| crystal | case | theory | remark | result |
|---|---|---|---|---|
| free-standing Hf0.5Zr0.5O2 slab (parent phase: monoclinic P21/c, orientation: (-111), cation layers: 2) | Hf and Zr planes interleaved one by one, at the film's relaxed in-plane lattice constants, as-cut reference areas, both faces bare | r²SCAN+rVV10 | not checked against measurements | mean cation Bader charge in cation layer 1 (counted from the face with the higher vacuum level) 2.63 e; mean cation Bader charge in cation layer 2 (counted from the face with the higher vacuum level) 2.63 e |
| free-standing ZrO2 slab (parent phase: monoclinic P21/c, orientation: (110), cation layers: 8) | after replacement of 3 O with 3 NH per 39 Å² on each of the two surfaces | r²SCAN+rVV10 | not checked against measurements | mean cation Bader charge in cation layer 1 (counted from the surface, mean of both faces) 2.51 e; mean cation Bader charge in cation layer 2 (counted from the surface, mean of both faces) 2.59 e; mean cation Bader charge in cation layer 3 (counted from the surface, mean of both faces) 2.65 e; mean cation Bader charge in cation layer 4 (counted from the surface, mean of both faces) 2.67 e |
| a free-standing (111) film of 2 cation layers cut from polar orthorhombic (Pca21) HfO2 | polar axis c, with 1 × (OH⁻ added on the positive face and H⁺ added on the negative face) per 45 Å² cell | r²SCAN+rVV10 | not checked against measurements | mean cation Bader charge in cation layer 1 (counted from the polarization's positive face) 2.64 e; mean cation Bader charge in cation layer 2 (counted from the polarization's positive face) 2.64 e |
| a free-standing (11-20) film of 10 cation layers cut from wurtzite (P63mc) AlN | with 1 HCl taken up on each face per 27 Å² cell | r²SCAN+rVV10 | not checked against measurements | mean cation Bader charge in cation layer 1 (counted from the surface, mean of both faces) 2.38 e; mean cation Bader charge in cation layer 2 (counted from the surface, mean of both faces) 2.42 e; mean cation Bader charge in cation layer 3 (counted from the surface, mean of both faces) 2.41 e; mean cation Bader charge in cation layer 4 (counted from the surface, mean of both faces) 2.42 e; mean cation Bader charge in cation layer 5 (counted from the surface, mean of both faces) 2.42 e |
| (100)-oriented freestanding β-Ga2O3 (C2/m) film 6 cation layers thick | indexed with a = 12.2 Å, b = 3.0 Å, c = 5.8 Å, (2×1) slab, each surface with 1 adsorbed H2O per 35 Å² | r²SCAN+rVV10 | not checked against measurements | mean cation Bader charge in cation layer 1 (counted from the surface, mean of both faces) 1.93 e; mean cation Bader charge in cation layer 2 (counted from the surface, mean of both faces) 1.96 e; mean cation Bader charge in cation layer 3 (counted from the surface, mean of both faces) 1.96 e |
| free-standing (110) film of 8 cation layers cut from zinc blende (F-43m) ZnO | indices defined for lattice constants 4.5, 4.5, 4.5 Å, nothing adsorbed | r²SCAN+rVV10 | not checked against measurements | mean cation Bader charge in cation layer 1 (counted from the surface, mean of both faces) 1.22 e; mean cation Bader charge in cation layer 2 (counted from the surface, mean of both faces) 1.25 e; mean cation Bader charge in cation layer 3 (counted from the surface, mean of both faces) 1.25 e; mean cation Bader charge in cation layer 4 (counted from the surface, mean of both faces) 1.26 e |
| a free-standing (100) film of 6 cation layers cut from θ (C2/m) Al2O3 | indexed on a 11.8 × 2.9 × 5.6 Å cell, 2×1 cell, with 2 × (O replaced by NH) on each face per 33 Å² cell | r²SCAN+rVV10 | not checked against measurements | mean cation Bader charge in cation layer 1 (counted from the surface, mean of both faces) 2.47 e; mean cation Bader charge in cation layer 2 (counted from the surface, mean of both faces) 2.51 e; mean cation Bader charge in cation layer 3 (counted from the surface, mean of both faces) 2.51 e |
| free-standing (110) film of 7 cation layers cut from zinc blende (F-43m) GaN | indices defined for lattice constants 4.5, 4.5, 4.5 Å, nothing adsorbed | r²SCAN+rVV10 | not checked against measurements | mean cation Bader charge in cation layer 1 (counted from the surface, mean of both faces) 1.52 e; mean cation Bader charge in cation layer 2 (counted from the surface, mean of both faces) 1.60 e; mean cation Bader charge in cation layer 3 (counted from the surface, mean of both faces) 1.60 e; mean cation Bader charge in cation layer 4 (counted from the surface, mean of both faces) 1.61 e |
| free-standing rock-salt (Fm-3m) MgO(100) slab with 12 cation layers | nothing adsorbed on either face | r²SCAN+rVV10 | not checked against measurements | mean cation Bader charge in cation layer 1 (counted from the surface, mean of both faces) 1.68 e; mean cation Bader charge in cation layer 2 (counted from the surface, mean of both faces) 1.67 e; mean cation Bader charge in cation layer 3 (counted from the surface, mean of both faces) 1.67 e; mean cation Bader charge in cation layer 4 (counted from the surface, mean of both faces) 1.67 e; mean cation Bader charge in cation layer 5 (counted from the surface, mean of both faces) 1.67 e; mean cation Bader charge in cation layer 6 (counted from the surface, mean of both faces) 1.67 e |